Calculations on Zn3BeS4 (R3m) with HSE06 yield a net magnetic moment μ of 0.0 μ_B/atom. With r²SCAN, we obtain for DyIr₃B₂ (P6/mmm) (remark: 4f moments left out) a net magnetic moment μ of 0.0 μ_B/atom. Calculations on alpha-tungsten trioxide (P4/nmm) with HSE06 yield a net magnetic moment μ of 0.0 μ_B/atom. Calculations on NaNi₄P₃ (P4/mmm) with r²SCAN yield a net magnetic moment μ of 0.0 μ_B/atom. With r²SCAN, we obtain for Nb₃Te₄ (P6₃/m) a net magnetic moment μ of 0.0 μ_B/atom. Calculations on MnFe₂Co₃ (P4/mmm) with OFR2 yield a net magnetic moment μ of 2.3 μ_B/atom. With r²SCAN, we obtain for ceria (CeO₂) a net magnetic moment μ of 0.0 μ_B/atom. With r²SCAN, we obtain for Hf₂AlB₆ (P6/mmm) a net magnetic moment μ of 0.0 μ_B/atom. With r2SCAN+rVV10, we obtain for CsCu₂P (I4₁/amd) a net magnetic moment μ of 0.0 μ_B/atom. Calculations on Pr4CuS3 (I4/mmm) with r²SCAN (remark: 4f moments left out) yield a net magnetic moment μ of 0.0 μ_B/atom. Calculations on yavapaiite-type BaGe(PO4)2 (C2/m) with r2SCAN0 yield a net magnetic moment μ of 0.0 μ_B/atom. With HSE06, we obtain for K₂BaMnV₂O₈ (P3̄m1) (remark: the magnetic order is undecided) a net magnetic moment μ of 0.4 μ_B/atom. Calculations on strontium tetraborate (Pmn2₁) with r²SCAN yield a net magnetic moment μ of 0.0 μ_B/atom. Calculations on AsTe₅ (P3̄m1) with r2SCAN+rVV10 yield a net magnetic moment μ of 0.0 μ_B/atom. With r²SCAN, we obtain for α-alumina (R3̄c) a net magnetic moment μ of 0.0 μ_B/atom. Calculations on Cu3AsS4 (I-42m) with r²SCAN yield a net magnetic moment μ of 0.0 μ_B/atom. Calculations on magnesium sesquicarbide (C2/m) with r²SCAN yield a net magnetic moment μ of 0.0 μ_B/atom. With r²SCAN, we obtain for FeCo₂Al₈ (Immm) a net magnetic moment μ of 0.0 μ_B/atom. Calculations on BaAl₄S₇ (Pmn2₁) with r2SCAN+rVV10 yield a net magnetic moment μ of 0.0 μ_B/atom. Calculations on NdRuCl (P-3m1) with vdW-DF-cx (remark: 4f moments left out) yield a net magnetic moment μ of 0.0 μ_B/atom. Calculations on TiPdSi (Pnma) with r²SCAN yield a net magnetic moment μ of 0.0 μ_B/atom. With r2SCAN+U, we obtain for CrVW₂O₈ (Cmmm) a net magnetic moment μ of 0.6 μ_B/atom. Calculations on AlSe (R3m) with r2SCAN+rVV10 yield a net magnetic moment μ of 0.0 μ_B/atom. Calculations on C₂SF₆ (P2₁/m) with r2SCAN+rVV10 yield a net magnetic moment μ of 0.0 μ_B/atom.